DFT results

LaPtBN [P4/nmm] by rMS-RPBEl → calculated band-gap energy 0.00 eV; vs experimental value: band gap 0 eV (a metal, no gap)
W₃SnS₇Se [P3m1], V_{W}[0] defect (site 2 of 3), 36-atom cell by rev-vdW-DF2 → mean density of states in a window of roughly ±0.4 eV centred on EF 0.112 states/eV per atom
Pt2Te3 [C2/m], W substituting for Pt (next to 3 Pt and 3 Te), 1 in 12 by r2SCAN meta-GGA (remark: doubtful: it includes the strain energy of another functional's geometry) → substitutional energy 1.95 eV
KTaO3 [Pm-3m], Y substituting for Ta, 1 in 7 by DFT (PBEsol) → total magnetization of the cell 1.999 μ_B, maximum local spin moment 0.100 μ_B